DFT results

acetic acid adsorbed on amorphous SiO2 with 2.1 OSiMe3 and 2.1 OH per nm², coverage 0.69 per nm², reacted: C3H7O2 (with CH3 from the surface, on Si) | ωB97M-V//r2SCAN+rVV10 (remark: not checked against measurements; one small patch, and a learned potential made the glass; the surface is metastable, as it has a lower form; other products may be lower) | reactive adsorption energy from the gas (negative if exothermic): -1.29 eV